gaseous Ga(tBu)3, name: tris(tert-butyl)gallium / binary-encounter-Bethe (BEB) theory on G0W0 levels//ωB97X-D3(BJ) (remark: not checked against measurements) / electron-impact ionization rate coefficient (Maxwellian electrons, kT = 2 eV) 1.1e-15 m³/s / electron-impact ionization rate coefficient (Maxwellian electrons, kT = 3 eV) 8.3e-15 m³/s / electron-impact ionization rate coefficient (Maxwellian electrons, kT = 5 eV) 5.3e-14 m³/s / electron-impact ionization rate coefficient (Maxwellian electrons, kT = 10 eV) 2.8e-13 m³/s
gaseous SiMe3(OCH2CF3), name: trimethyl(2,2,2-trifluoroethoxy)silane / binary-encounter-Bethe (BEB) theory on G0W0 levels//ωB97X-D3(BJ) (remark: not checked against measurements) / electron-impact ionization rate coefficient (Maxwellian electrons, kT = 2 eV) 2.3e-16 m³/s / electron-impact ionization rate coefficient (Maxwellian electrons, kT = 3 eV) 2.4e-15 m³/s / electron-impact ionization rate coefficient (Maxwellian electrons, kT = 5 eV) 2e-14 m³/s / electron-impact ionization rate coefficient (Maxwellian electrons, kT = 10 eV) 1.2e-13 m³/s
gaseous ZrCl3Br, name: bromotrichlorozirconium / binary-encounter-Bethe (BEB) theory on G0W0 levels//ωB97X-D3(BJ) (remark: not checked against measurements) / electron-impact ionization rate coefficient (Maxwellian electrons, kT = 2 eV) 3.2e-16 m³/s / electron-impact ionization rate coefficient (Maxwellian electrons, kT = 3 eV) 3.3e-15 m³/s / electron-impact ionization rate coefficient (Maxwellian electrons, kT = 5 eV) 2.4e-14 m³/s / electron-impact ionization rate coefficient (Maxwellian electrons, kT = 10 eV) 1.3e-13 m³/s
gaseous WF5(OtBu), name: (tert-butoxo)pentafluorotungsten / binary-encounter-Bethe (BEB) theory on G0W0 levels//ωB97X-D3(BJ) (remark: not checked against measurements) / electron-impact ionization rate coefficient (Maxwellian electrons, kT = 2 eV) 1.1e-16 m³/s / electron-impact ionization rate coefficient (Maxwellian electrons, kT = 3 eV) 1.6e-15 m³/s / electron-impact ionization rate coefficient (Maxwellian electrons, kT = 5 eV) 1.5e-14 m³/s / electron-impact ionization rate coefficient (Maxwellian electrons, kT = 10 eV) 1.1e-13 m³/s
gaseous WOCl2, name: dichlorooxotungsten / binary-encounter-Bethe (BEB) theory on G0W0 levels//ωB97X-D3(BJ) (remark: not checked against measurements; a ground state's spin is unsure) / electron-impact ionization rate coefficient (Maxwellian electrons, kT = 2 eV) 2.9e-16 m³/s / electron-impact ionization rate coefficient (Maxwellian electrons, kT = 3 eV) 2.5e-15 m³/s / electron-impact ionization rate coefficient (Maxwellian electrons, kT = 5 eV) 1.7e-14 m³/s / electron-impact ionization rate coefficient (Maxwellian electrons, kT = 10 eV) 9e-14 m³/s
gaseous RhCl3, name: rhodium trichloride / binary-encounter-Bethe (BEB) theory on G0W0 levels//ωB97X-D3(BJ) (remark: not checked against measurements; a ground state's spin is unsure) / electron-impact ionization rate coefficient (Maxwellian electrons, kT = 2 eV) 3.5e-16 m³/s / electron-impact ionization rate coefficient (Maxwellian electrons, kT = 3 eV) 3.2e-15 m³/s / electron-impact ionization rate coefficient (Maxwellian electrons, kT = 5 eV) 2.2e-14 m³/s / electron-impact ionization rate coefficient (Maxwellian electrons, kT = 10 eV) 1.1e-13 m³/s
gaseous HfMe(NMe2), name: (dimethylamido)(methyl)hafnium / binary-encounter-Bethe (BEB) theory on G0W0 levels//ωB97X-D3(BJ) (remark: not checked against measurements; the spin-orbit correction may lower a closed shell slightly too much) / electron-impact ionization rate coefficient (Maxwellian electrons, kT = 2 eV) 2.7e-15 m³/s / electron-impact ionization rate coefficient (Maxwellian electrons, kT = 3 eV) 1.2e-14 m³/s / electron-impact ionization rate coefficient (Maxwellian electrons, kT = 5 eV) 4.6e-14 m³/s / electron-impact ionization rate coefficient (Maxwellian electrons, kT = 10 eV) 1.7e-13 m³/s
gaseous RuF(CO), name: carbonylfluororuthenium / binary-encounter-Bethe (BEB) theory on G0W0 levels//ωB97X-D3(BJ) (remark: not checked against measurements) / electron-impact ionization rate coefficient (Maxwellian electrons, kT = 2 eV) 2.6e-16 m³/s / electron-impact ionization rate coefficient (Maxwellian electrons, kT = 3 eV) 2e-15 m³/s / electron-impact ionization rate coefficient (Maxwellian electrons, kT = 5 eV) 1.3e-14 m³/s / electron-impact ionization rate coefficient (Maxwellian electrons, kT = 10 eV) 6.5e-14 m³/s